Relaxed structures from a DFT study of an adlayer of atomic H on Al/Cu-terminated η2-CuAl(001) (axes b < c < a)

They can include metastable forms and reference structures, such as a clean host or a free molecule. Learned potentials proposed many of the starting structures, and made any amorphous part.

A slab (Al60Cu55H), relaxed in rev-vdW-DF2 with the first 80 atoms held:
116
Lattice="11.861 0 0 -5.7262 10.3872 0 0 0 27.5" pbc="T T F"
Al 3.222 1.439 6
Cu 5.719 1.651 6.026
Al -0.295 3.516 6
Cu 2.202 3.728 6.026
Al 8.048 5.594 6
Cu -1.315 5.806 6.026
Al 4.531 7.671 6
Cu 7.028 7.883 6.026
Al 1.013 9.749 6
Cu 3.511 9.961 6.026
Al 8.217 1.863 6.053
Al 4.699 3.94 6.053
Al 1.182 6.018 6.053
Al -2.335 8.095 6.053
Al 6.008 10.173 6.053
Cu 1.074 1.818 7.314
Cu 9.417 3.895 7.314
Cu 5.9 5.973 7.314
Cu 2.382 8.05 7.314
Cu -1.135 10.128 7.314
Cu 10.333 1.429 7.399
Cu 6.815 3.507 7.399
Cu 3.298 5.584 7.399
Cu -0.219 7.662 7.399
Cu -3.737 9.739 7.399
Al 5.745 1.694 8.638
Al 2.228 3.772 8.638
Al -1.29 5.849 8.638
Al 7.054 7.926 8.638
Al 3.536 10.004 8.638
Al 2.954 0.985 8.86
Al -0.563 3.063 8.86
Al 7.78 5.14 8.86
Al 4.263 7.217 8.86
Al 0.745 9.295 8.86
Al 0.163 0.276 9.083
Al 8.507 2.353 9.083
Al 4.989 4.431 9.083
Al 1.472 6.508 9.083
Al -2.046 8.586 9.083
Cu 7.436 0.541 10.321
Cu 3.919 2.618 10.321
Cu 0.401 4.696 10.321
Cu -3.116 6.773 10.321
Cu 5.227 8.851 10.321
Cu 4.834 0.152 10.406
Cu 1.317 2.229 10.406
Cu -2.201 4.307 10.406
Cu 6.143 6.384 10.406
Cu 2.625 8.462 10.406
Al 9.552 0.107 11.668
Cu 0.189 0.319 11.694
Al 2.686 0.531 11.72
Al 6.035 2.185 11.668
Cu 8.532 2.397 11.694
Al -0.832 2.608 11.72
Al 2.517 4.262 11.668
Cu 5.015 4.474 11.694
Al 7.512 4.686 11.72
Al -1 6.34 11.668
Cu 1.497 6.551 11.694
Al 3.995 6.763 11.72
Al -4.518 8.417 11.668
Cu -2.02 8.629 11.694
Al 0.477 8.841 11.72
Cu 7.404 0.486 12.982
Cu 3.886 2.564 12.982
Cu 0.369 4.641 12.982
Cu -3.148 6.718 12.982
Cu 5.195 8.796 12.982
Cu 4.802 0.097 13.067
Cu 1.284 2.175 13.067
Cu -2.233 4.252 13.067
Cu 6.111 6.33 13.067
Cu 2.593 8.407 13.067
Al 0.214 0.362 14.305
Al 8.557 2.44 14.305
Al 5.04 4.517 14.305
Al 1.523 6.595 14.305
Al -1.995 8.672 14.305
Al 5.786 1.764 14.532
Al 2.264 3.844 14.532
Al 7.1 7.994 14.532
Al 3.578 10.074 14.532
Al -1.281 5.864 14.616
Al -0.507 3.08 14.731
Al 7.768 5.198 14.731
Al 2.99 1.036 14.756
Al 4.29 7.273 14.756
Al 0.78 9.353 14.753
Cu -0.292 7.537 16.035
Cu 10.248 1.298 16.071
Cu 6.743 3.368 16.071
Cu 3.222 5.452 16.069
Cu -3.815 9.608 16.069
Cu 7.707 0.998 16.195
Cu 4.178 3.065 16.179
Cu 0.642 5.155 16.175
Cu -2.83 7.205 16.175
Cu 5.494 9.293 16.179
Al 0.588 1.011 17.109
Al 8.974 3.143 17.114
Al 5.428 5.157 17.109
Al 1.891 7.224 17.122
Al -1.62 9.298 17.122
Cu -0.463 3.24 17.216
Cu 7.888 5.313 17.216
Cu 3.046 1.151 17.262
Al 5.517 1.313 17.305
Al 1.993 3.415 17.312
Cu 4.364 7.377 17.262
Al 6.856 7.549 17.312
Cu 0.842 9.457 17.257
Al 3.313 9.62 17.305
Al -1.443 5.589 17.654
H -1.148 6.089 19.148

A slab (Al60Cu55H), relaxed in rev-vdW-DF2 with the first 80 atoms held:
116
Lattice="11.861 0 0 -5.7262 10.3872 0 0 0 27.5" pbc="T T F"
Al 3.222 1.439 6
Cu 5.719 1.651 6.026
Al -0.295 3.516 6
Cu 2.202 3.728 6.026
Al 8.048 5.594 6
Cu -1.315 5.806 6.026
Al 4.531 7.671 6
Cu 7.028 7.883 6.026
Al 1.013 9.749 6
Cu 3.511 9.961 6.026
Al 8.217 1.863 6.053
Al 4.699 3.94 6.053
Al 1.182 6.018 6.053
Al -2.335 8.095 6.053
Al 6.008 10.173 6.053
Cu 1.074 1.818 7.314
Cu 9.417 3.895 7.314
Cu 5.9 5.973 7.314
Cu 2.382 8.05 7.314
Cu -1.135 10.128 7.314
Cu 10.333 1.429 7.399
Cu 6.815 3.507 7.399
Cu 3.298 5.584 7.399
Cu -0.219 7.662 7.399
Cu -3.737 9.739 7.399
Al 5.745 1.694 8.638
Al 2.228 3.772 8.638
Al -1.29 5.849 8.638
Al 7.054 7.926 8.638
Al 3.536 10.004 8.638
Al 2.954 0.985 8.86
Al -0.563 3.063 8.86
Al 7.78 5.14 8.86
Al 4.263 7.217 8.86
Al 0.745 9.295 8.86
Al 0.163 0.276 9.083
Al 8.507 2.353 9.083
Al 4.989 4.431 9.083
Al 1.472 6.508 9.083
Al -2.046 8.586 9.083
Cu 7.436 0.541 10.321
Cu 3.919 2.618 10.321
Cu 0.401 4.696 10.321
Cu -3.116 6.773 10.321
Cu 5.227 8.851 10.321
Cu 4.834 0.152 10.406
Cu 1.317 2.229 10.406
Cu -2.201 4.307 10.406
Cu 6.143 6.384 10.406
Cu 2.625 8.462 10.406
Al 9.552 0.107 11.668
Cu 0.189 0.319 11.694
Al 2.686 0.531 11.72
Al 6.035 2.185 11.668
Cu 8.532 2.397 11.694
Al -0.832 2.608 11.72
Al 2.517 4.262 11.668
Cu 5.015 4.474 11.694
Al 7.512 4.686 11.72
Al -1 6.34 11.668
Cu 1.497 6.551 11.694
Al 3.995 6.763 11.72
Al -4.518 8.417 11.668
Cu -2.02 8.629 11.694
Al 0.477 8.841 11.72
Cu 7.404 0.486 12.982
Cu 3.886 2.564 12.982
Cu 0.369 4.641 12.982
Cu -3.148 6.718 12.982
Cu 5.195 8.796 12.982
Cu 4.802 0.097 13.067
Cu 1.284 2.175 13.067
Cu -2.233 4.252 13.067
Cu 6.111 6.33 13.067
Cu 2.593 8.407 13.067
Al 0.214 0.362 14.305
Al 8.557 2.44 14.305
Al 5.04 4.517 14.305
Al 1.523 6.595 14.305
Al -1.995 8.672 14.305
Al 5.786 1.748 14.524
Al 2.3 3.839 14.499
Al -1.271 5.912 14.545
Al 7.097 7.995 14.536
Al 3.58 10.07 14.539
Al 7.788 5.199 14.745
Al 2.977 1.044 14.761
Al -0.529 3.127 14.811
Al 4.291 7.272 14.76
Al 0.777 9.335 14.766
Cu 6.721 3.361 16.046
Cu 10.263 1.294 16.101
Cu 0.665 5.103 16.058
Cu 3.222 5.436 16.084
Cu -0.296 7.492 16.112
Cu -3.815 9.601 16.085
Cu 7.701 0.964 16.175
Cu 4.194 3.044 16.166
Cu -2.84 7.213 16.219
Cu 5.498 9.287 16.19
Al 8.904 3.063 17.091
Al 5.428 5.143 17.118
Al 1.902 7.203 17.133
Al -1.609 9.31 17.121
Al 0.596 0.997 17.158
Cu 7.891 5.276 17.244
Cu 3.059 1.143 17.264
Al 5.532 1.303 17.308
Al 2.031 3.396 17.272
Cu 4.364 7.366 17.266
Al 6.834 7.52 17.312
Cu 0.847 9.439 17.271
Al 3.313 9.604 17.311
Cu -0.45 3.229 17.371
Al -1.507 5.445 17.369
H -0.754 4.366 18.579

A slab (Al60Cu55H), relaxed in rev-vdW-DF2 with the first 80 atoms held:
116
Lattice="11.861 0 0 -5.7262 10.3872 0 0 0 27.5" pbc="T T F"
Al 3.222 1.439 6
Cu 5.719 1.651 6.026
Al -0.295 3.516 6
Cu 2.202 3.728 6.026
Al 8.048 5.594 6
Cu -1.315 5.806 6.026
Al 4.531 7.671 6
Cu 7.028 7.883 6.026
Al 1.013 9.749 6
Cu 3.511 9.961 6.026
Al 8.217 1.863 6.053
Al 4.699 3.94 6.053
Al 1.182 6.018 6.053
Al -2.335 8.095 6.053
Al 6.008 10.173 6.053
Cu 1.074 1.818 7.314
Cu 9.417 3.895 7.314
Cu 5.9 5.973 7.314
Cu 2.382 8.05 7.314
Cu -1.135 10.128 7.314
Cu 10.333 1.429 7.399
Cu 6.815 3.507 7.399
Cu 3.298 5.584 7.399
Cu -0.219 7.662 7.399
Cu -3.737 9.739 7.399
Al 5.745 1.694 8.638
Al 2.228 3.772 8.638
Al -1.29 5.849 8.638
Al 7.054 7.926 8.638
Al 3.536 10.004 8.638
Al 2.954 0.985 8.86
Al -0.563 3.063 8.86
Al 7.78 5.14 8.86
Al 4.263 7.217 8.86
Al 0.745 9.295 8.86
Al 0.163 0.276 9.083
Al 8.507 2.353 9.083
Al 4.989 4.431 9.083
Al 1.472 6.508 9.083
Al -2.046 8.586 9.083
Cu 7.436 0.541 10.321
Cu 3.919 2.618 10.321
Cu 0.401 4.696 10.321
Cu -3.116 6.773 10.321
Cu 5.227 8.851 10.321
Cu 4.834 0.152 10.406
Cu 1.317 2.229 10.406
Cu -2.201 4.307 10.406
Cu 6.143 6.384 10.406
Cu 2.625 8.462 10.406
Al 9.552 0.107 11.668
Cu 0.189 0.319 11.694
Al 2.686 0.531 11.72
Al 6.035 2.185 11.668
Cu 8.532 2.397 11.694
Al -0.832 2.608 11.72
Al 2.517 4.262 11.668
Cu 5.015 4.474 11.694
Al 7.512 4.686 11.72
Al -1 6.34 11.668
Cu 1.497 6.551 11.694
Al 3.995 6.763 11.72
Al -4.518 8.417 11.668
Cu -2.02 8.629 11.694
Al 0.477 8.841 11.72
Cu 7.404 0.486 12.982
Cu 3.886 2.564 12.982
Cu 0.369 4.641 12.982
Cu -3.148 6.718 12.982
Cu 5.195 8.796 12.982
Cu 4.802 0.097 13.067
Cu 1.284 2.175 13.067
Cu -2.233 4.252 13.067
Cu 6.111 6.33 13.067
Cu 2.593 8.407 13.067
Al 0.214 0.362 14.305
Al 8.557 2.44 14.305
Al 5.04 4.517 14.305
Al 1.523 6.595 14.305
Al -1.995 8.672 14.305
Al 5.783 1.759 14.528
Al 2.27 3.834 14.528
Al -1.238 5.918 14.525
Al 7.089 8.006 14.525
Al 3.57 10.071 14.528
Al 2.98 1.027 14.747
Al 0.769 9.338 14.747
Al -0.533 3.112 14.757
Al 7.809 5.188 14.755
Al 4.292 7.268 14.757
Cu 10.251 1.288 16.07
Cu 6.731 3.364 16.073
Cu 3.214 5.444 16.07
Cu -2.872 7.187 16.108
Cu -0.345 7.55 16.085
Cu -3.774 9.575 16.085
Cu 7.684 0.978 16.174
Cu 4.182 3.046 16.174
Cu 0.657 5.131 16.171
Cu 5.485 9.284 16.171
Al 0.59 0.965 17.115
Al 8.93 3.073 17.117
Al 5.415 5.149 17.117
Al 1.869 7.215 17.115
Cu 3.034 1.115 17.237
Cu 0.82 9.428 17.237
Al 5.453 1.2 17.251
Cu -0.47 3.215 17.259
Al 2.002 3.369 17.295
Cu 7.873 5.297 17.263
Al -1.516 5.485 17.304
Cu 4.351 7.373 17.259
Al 6.844 7.553 17.304
Al 3.292 9.612 17.294
Al -1.736 9.111 17.616
H -2.009 8.648 19.131

A slab (Al60Cu55H), relaxed in rev-vdW-DF2 with the first 80 atoms held:
116
Lattice="11.861 0 0 -5.7262 10.3872 0 0 0 27.5" pbc="T T F"
Al 3.222 1.439 6
Cu 5.719 1.651 6.026
Al -0.295 3.516 6
Cu 2.202 3.728 6.026
Al 8.048 5.594 6
Cu -1.315 5.806 6.026
Al 4.531 7.671 6
Cu 7.028 7.883 6.026
Al 1.013 9.749 6
Cu 3.511 9.961 6.026
Al 8.217 1.863 6.053
Al 4.699 3.94 6.053
Al 1.182 6.018 6.053
Al -2.335 8.095 6.053
Al 6.008 10.173 6.053
Cu 1.074 1.818 7.314
Cu 9.417 3.895 7.314
Cu 5.9 5.973 7.314
Cu 2.382 8.05 7.314
Cu -1.135 10.128 7.314
Cu 10.333 1.429 7.399
Cu 6.815 3.507 7.399
Cu 3.298 5.584 7.399
Cu -0.219 7.662 7.399
Cu -3.737 9.739 7.399
Al 5.745 1.694 8.638
Al 2.228 3.772 8.638
Al -1.29 5.849 8.638
Al 7.054 7.926 8.638
Al 3.536 10.004 8.638
Al 2.954 0.985 8.86
Al -0.563 3.063 8.86
Al 7.78 5.14 8.86
Al 4.263 7.217 8.86
Al 0.745 9.295 8.86
Al 0.163 0.276 9.083
Al 8.507 2.353 9.083
Al 4.989 4.431 9.083
Al 1.472 6.508 9.083
Al -2.046 8.586 9.083
Cu 7.436 0.541 10.321
Cu 3.919 2.618 10.321
Cu 0.401 4.696 10.321
Cu -3.116 6.773 10.321
Cu 5.227 8.851 10.321
Cu 4.834 0.152 10.406
Cu 1.317 2.229 10.406
Cu -2.201 4.307 10.406
Cu 6.143 6.384 10.406
Cu 2.625 8.462 10.406
Al 9.552 0.107 11.668
Cu 0.189 0.319 11.694
Al 2.686 0.531 11.72
Al 6.035 2.185 11.668
Cu 8.532 2.397 11.694
Al -0.832 2.608 11.72
Al 2.517 4.262 11.668
Cu 5.015 4.474 11.694
Al 7.512 4.686 11.72
Al -1 6.34 11.668
Cu 1.497 6.551 11.694
Al 3.995 6.763 11.72
Al -4.518 8.417 11.668
Cu -2.02 8.629 11.694
Al 0.477 8.841 11.72
Cu 7.404 0.486 12.982
Cu 3.886 2.564 12.982
Cu 0.369 4.641 12.982
Cu -3.148 6.718 12.982
Cu 5.195 8.796 12.982
Cu 4.802 0.097 13.067
Cu 1.284 2.175 13.067
Cu -2.233 4.252 13.067
Cu 6.111 6.33 13.067
Cu 2.593 8.407 13.067
Al 0.214 0.362 14.305
Al 8.557 2.44 14.305
Al 5.04 4.517 14.305
Al 1.523 6.595 14.305
Al -1.995 8.672 14.305
Al 5.794 1.761 14.52
Al 2.287 3.851 14.502
Al -1.254 5.916 14.536
Al 7.087 8.005 14.546
Al 3.57 10.064 14.522
Al 2.981 1.043 14.751
Al -0.488 3.125 14.84
Al 7.815 5.19 14.752
Al 4.299 7.278 14.765
Al 0.773 9.349 14.76
Cu 10.243 1.302 15.992
Cu 4.191 3.059 16.141
Cu 6.726 3.377 16.062
Cu 3.209 5.458 16.064
Cu -0.308 7.525 16.081
Cu -3.848 9.63 16.101
Cu 7.69 0.987 16.189
Cu 0.65 5.121 16.217
Cu -2.863 7.224 16.19
Cu 5.484 9.33 16.232
Al 8.925 3.072 17.096
Al 5.406 5.159 17.117
Al 1.891 7.239 17.13
Al -1.636 9.33 17.108
Al 0.535 1.005 17.29
Cu 3.016 1.17 17.251
Al 5.499 1.319 17.301
Al 2.037 3.398 17.268
Cu 7.867 5.302 17.256
Al -1.525 5.468 17.337
Cu 4.349 7.387 17.265
Al 6.819 7.548 17.317
Cu 0.826 9.461 17.265
Al 3.302 9.642 17.316
Cu -0.487 3.209 17.428
H -0.21 2.033 18.586

A slab (Al60Cu55H5), relaxed in rev-vdW-DF2 with the first 80 atoms held:
120
Lattice="11.861 0 0 -5.7262 10.3872 0 0 0 27.5" pbc="T T F"
Al 3.222 1.439 6
Cu 5.719 1.651 6.026
Al -0.295 3.516 6
Cu 2.202 3.728 6.026
Al 8.048 5.594 6
Cu -1.315 5.806 6.026
Al 4.531 7.671 6
Cu 7.028 7.883 6.026
Al 1.013 9.749 6
Cu 3.511 9.961 6.026
Al 8.217 1.863 6.053
Al 4.699 3.94 6.053
Al 1.182 6.018 6.053
Al -2.335 8.095 6.053
Al 6.008 10.173 6.053
Cu 1.074 1.818 7.314
Cu 9.417 3.895 7.314
Cu 5.9 5.973 7.314
Cu 2.382 8.05 7.314
Cu -1.135 10.128 7.314
Cu 10.333 1.429 7.399
Cu 6.815 3.507 7.399
Cu 3.298 5.584 7.399
Cu -0.219 7.662 7.399
Cu -3.737 9.739 7.399
Al 5.745 1.694 8.638
Al 2.228 3.772 8.638
Al -1.29 5.849 8.638
Al 7.054 7.926 8.638
Al 3.536 10.004 8.638
Al 2.954 0.985 8.86
Al -0.563 3.063 8.86
Al 7.78 5.14 8.86
Al 4.263 7.217 8.86
Al 0.745 9.295 8.86
Al 0.163 0.276 9.083
Al 8.507 2.353 9.083
Al 4.989 4.431 9.083
Al 1.472 6.508 9.083
Al -2.046 8.586 9.083
Cu 7.436 0.541 10.321
Cu 3.919 2.618 10.321
Cu 0.401 4.696 10.321
Cu -3.116 6.773 10.321
Cu 5.227 8.851 10.321
Cu 4.834 0.152 10.406
Cu 1.317 2.229 10.406
Cu -2.201 4.307 10.406
Cu 6.143 6.384 10.406
Cu 2.625 8.462 10.406
Al 9.552 0.107 11.668
Cu 0.189 0.319 11.694
Al 2.686 0.531 11.72
Al 6.035 2.185 11.668
Cu 8.532 2.397 11.694
Al -0.832 2.608 11.72
Al 2.517 4.262 11.668
Cu 5.015 4.474 11.694
Al 7.512 4.686 11.72
Al -1 6.34 11.668
Cu 1.497 6.551 11.694
Al 3.995 6.763 11.72
Al -4.518 8.417 11.668
Cu -2.02 8.629 11.694
Al 0.477 8.841 11.72
Cu 7.404 0.486 12.982
Cu 3.886 2.564 12.982
Cu 0.369 4.641 12.982
Cu -3.148 6.718 12.982
Cu 5.195 8.796 12.982
Cu 4.802 0.097 13.067
Cu 1.284 2.175 13.067
Cu -2.233 4.252 13.067
Cu 6.111 6.33 13.067
Cu 2.593 8.407 13.067
Al 0.214 0.362 14.305
Al 8.557 2.44 14.305
Al 5.04 4.517 14.305
Al 1.523 6.595 14.305
Al -1.995 8.672 14.305
Al 2.276 3.846 14.497
Al -1.236 5.932 14.54
Al 7.112 8.012 14.529
Al 5.804 1.704 14.57
Al 3.519 10.026 14.582
Al 7.815 5.198 14.735
Al 0.743 9.304 14.682
Al 2.935 1.056 14.77
Al -0.511 3.129 14.805
Al 4.318 7.255 14.804
Cu 10.248 1.297 15.939
Cu 4.219 3 16.027
Cu 6.751 3.382 16.007
Cu 3.224 5.429 16.027
Cu -0.273 7.512 16.111
Cu -3.83 9.614 16.118
Cu 7.705 1.004 16.159
Cu -2.835 7.239 16.221
Cu 5.424 9.279 16.175
Cu 0.696 5.146 16.277
Al 8.931 3.034 17.11
Al 5.401 5.094 17.121
Al -1.534 9.416 17.074
Cu 0.917 9.469 17.137
Al 0.481 0.911 17.231
Cu 7.871 5.292 17.227
Al 1.971 7.284 17.212
Cu 3.015 1.175 17.275
Cu -0.437 3.176 17.346
Al 2.105 3.441 17.3
Al -1.52 5.433 17.323
Cu 4.375 7.35 17.342
Al 6.819 7.552 17.316
Al 5.631 1.431 17.593
Al 3.383 9.859 17.632
H -0.04 2.059 18.506
H 2.646 2.253 18.489
H 3.256 7.263 18.527
H 5.796 1.991 19.085
H 3.763 10.235 19.144

A slab (Al60Cu55H5), relaxed in rev-vdW-DF2 with the first 80 atoms held:
120
Lattice="11.861 0 0 -5.7262 10.3872 0 0 0 27.5" pbc="T T F"
Al 3.222 1.439 6
Cu 5.719 1.651 6.026
Al -0.295 3.516 6
Cu 2.202 3.728 6.026
Al 8.048 5.594 6
Cu -1.315 5.806 6.026
Al 4.531 7.671 6
Cu 7.028 7.883 6.026
Al 1.013 9.749 6
Cu 3.511 9.961 6.026
Al 8.217 1.863 6.053
Al 4.699 3.94 6.053
Al 1.182 6.018 6.053
Al -2.335 8.095 6.053
Al 6.008 10.173 6.053
Cu 1.074 1.818 7.314
Cu 9.417 3.895 7.314
Cu 5.9 5.973 7.314
Cu 2.382 8.05 7.314
Cu -1.135 10.128 7.314
Cu 10.333 1.429 7.399
Cu 6.815 3.507 7.399
Cu 3.298 5.584 7.399
Cu -0.219 7.662 7.399
Cu -3.737 9.739 7.399
Al 5.745 1.694 8.638
Al 2.228 3.772 8.638
Al -1.29 5.849 8.638
Al 7.054 7.926 8.638
Al 3.536 10.004 8.638
Al 2.954 0.985 8.86
Al -0.563 3.063 8.86
Al 7.78 5.14 8.86
Al 4.263 7.217 8.86
Al 0.745 9.295 8.86
Al 0.163 0.276 9.083
Al 8.507 2.353 9.083
Al 4.989 4.431 9.083
Al 1.472 6.508 9.083
Al -2.046 8.586 9.083
Cu 7.436 0.541 10.321
Cu 3.919 2.618 10.321
Cu 0.401 4.696 10.321
Cu -3.116 6.773 10.321
Cu 5.227 8.851 10.321
Cu 4.834 0.152 10.406
Cu 1.317 2.229 10.406
Cu -2.201 4.307 10.406
Cu 6.143 6.384 10.406
Cu 2.625 8.462 10.406
Al 9.552 0.107 11.668
Cu 0.189 0.319 11.694
Al 2.686 0.531 11.72
Al 6.035 2.185 11.668
Cu 8.532 2.397 11.694
Al -0.832 2.608 11.72
Al 2.517 4.262 11.668
Cu 5.015 4.474 11.694
Al 7.512 4.686 11.72
Al -1 6.34 11.668
Cu 1.497 6.551 11.694
Al 3.995 6.763 11.72
Al -4.518 8.417 11.668
Cu -2.02 8.629 11.694
Al 0.477 8.841 11.72
Cu 7.404 0.486 12.982
Cu 3.886 2.564 12.982
Cu 0.369 4.641 12.982
Cu -3.148 6.718 12.982
Cu 5.195 8.796 12.982
Cu 4.802 0.097 13.067
Cu 1.284 2.175 13.067
Cu -2.233 4.252 13.067
Cu 6.111 6.33 13.067
Cu 2.593 8.407 13.067
Al 0.214 0.362 14.305
Al 8.557 2.44 14.305
Al 5.04 4.517 14.305
Al 1.523 6.595 14.305
Al -1.995 8.672 14.305
Al 5.786 1.793 14.496
Al 2.273 3.852 14.525
Al 7.122 8.01 14.497
Al -1.274 5.88 14.601
Al 2.984 1.035 14.749
Al -0.506 3.087 14.721
Al 7.767 5.19 14.721
Al 4.309 7.223 14.726
Al 0.727 9.345 14.731
Al 3.517 9.973 14.671
Cu 10.252 1.31 16.024
Cu -0.236 7.494 16.048
Cu 6.724 3.365 16.073
Cu 0.621 5.118 16.127
Cu 3.157 5.483 16.067
Cu 5.469 9.31 16.14
Cu -3.806 9.596 16.071
Cu 7.728 0.974 16.155
Cu 4.167 3.058 16.171
Cu -2.84 7.191 16.152
Al 0.583 0.996 17.117
Al 8.956 3.129 17.123
Al 5.367 5.167 17.095
Al -1.589 9.25 17.115
Cu 3.062 1.126 17.242
Cu -0.474 3.225 17.213
Cu 7.844 5.313 17.194
Cu 4.306 7.41 17.183
Cu 0.893 9.413 17.197
Al 5.545 1.286 17.262
Al 1.989 3.411 17.312
Al 6.818 7.564 17.267
Al -1.463 5.572 17.63
Al 1.774 7.016 17.715
Al 3.383 9.739 17.774
H 3.529 7.898 18.452
H 1.694 8.952 18.462
H -1.215 6.095 19.122
H 9.496 0.011 19.172
H 1.53 6.461 19.189

A slab (Al60Cu55H5), relaxed in rev-vdW-DF2 with the first 80 atoms held:
120
Lattice="11.861 0 0 -5.7262 10.3872 0 0 0 27.5" pbc="T T F"
Al 3.222 1.439 6
Cu 5.719 1.651 6.026
Al -0.295 3.516 6
Cu 2.202 3.728 6.026
Al 8.048 5.594 6
Cu -1.315 5.806 6.026
Al 4.531 7.671 6
Cu 7.028 7.883 6.026
Al 1.013 9.749 6
Cu 3.511 9.961 6.026
Al 8.217 1.863 6.053
Al 4.699 3.94 6.053
Al 1.182 6.018 6.053
Al -2.335 8.095 6.053
Al 6.008 10.173 6.053
Cu 1.074 1.818 7.314
Cu 9.417 3.895 7.314
Cu 5.9 5.973 7.314
Cu 2.382 8.05 7.314
Cu -1.135 10.128 7.314
Cu 10.333 1.429 7.399
Cu 6.815 3.507 7.399
Cu 3.298 5.584 7.399
Cu -0.219 7.662 7.399
Cu -3.737 9.739 7.399
Al 5.745 1.694 8.638
Al 2.228 3.772 8.638
Al -1.29 5.849 8.638
Al 7.054 7.926 8.638
Al 3.536 10.004 8.638
Al 2.954 0.985 8.86
Al -0.563 3.063 8.86
Al 7.78 5.14 8.86
Al 4.263 7.217 8.86
Al 0.745 9.295 8.86
Al 0.163 0.276 9.083
Al 8.507 2.353 9.083
Al 4.989 4.431 9.083
Al 1.472 6.508 9.083
Al -2.046 8.586 9.083
Cu 7.436 0.541 10.321
Cu 3.919 2.618 10.321
Cu 0.401 4.696 10.321
Cu -3.116 6.773 10.321
Cu 5.227 8.851 10.321
Cu 4.834 0.152 10.406
Cu 1.317 2.229 10.406
Cu -2.201 4.307 10.406
Cu 6.143 6.384 10.406
Cu 2.625 8.462 10.406
Al 9.552 0.107 11.668
Cu 0.189 0.319 11.694
Al 2.686 0.531 11.72
Al 6.035 2.185 11.668
Cu 8.532 2.397 11.694
Al -0.832 2.608 11.72
Al 2.517 4.262 11.668
Cu 5.015 4.474 11.694
Al 7.512 4.686 11.72
Al -1 6.34 11.668
Cu 1.497 6.551 11.694
Al 3.995 6.763 11.72
Al -4.518 8.417 11.668
Cu -2.02 8.629 11.694
Al 0.477 8.841 11.72
Cu 7.404 0.486 12.982
Cu 3.886 2.564 12.982
Cu 0.369 4.641 12.982
Cu -3.148 6.718 12.982
Cu 5.195 8.796 12.982
Cu 4.802 0.097 13.067
Cu 1.284 2.175 13.067
Cu -2.233 4.252 13.067
Cu 6.111 6.33 13.067
Cu 2.593 8.407 13.067
Al 0.214 0.362 14.305
Al 8.557 2.44 14.305
Al 5.04 4.517 14.305
Al 1.523 6.595 14.305
Al -1.995 8.672 14.305
Al 5.784 1.796 14.507
Al 7.123 8.009 14.508
Al 2.218 3.789 14.627
Al -1.27 5.849 14.627
Al 3.561 10.045 14.583
Al 3.013 0.996 14.723
Al -0.551 3.084 14.682
Al 7.761 5.197 14.723
Al 4.309 7.266 14.766
Al 0.765 9.361 14.767
Cu 10.267 1.319 16.021
Cu 3.218 5.468 15.98
Cu -0.282 7.535 15.98
Cu 6.75 3.367 16.069
Cu -3.827 9.614 16.069
Cu 7.72 0.977 16.166
Cu 4.16 3.077 16.174
Cu 0.699 5.199 16.237
Cu -2.832 7.205 16.174
Cu 5.473 9.311 16.168
Al 0.619 1.085 17.11
Al 8.994 3.142 17.111
Cu -0.44 3.273 17.141
Al 5.4 5.163 17.084
Al -1.602 9.299 17.085
Cu 3.059 1.157 17.202
Cu 7.881 5.315 17.202
Al 5.54 1.325 17.299
Al 1.882 7.204 17.341
Cu 4.325 7.416 17.273
Al 6.83 7.569 17.299
Cu 0.89 9.445 17.273
Al 3.457 9.872 17.623
Al 2.076 3.543 17.662
Al -1.416 5.607 17.663
H 3.292 7.286 18.507
H 1.277 8.481 18.507
H 2.431 4.05 19.141
H -1.14 6.166 19.14
H 3.663 10.219 19.168
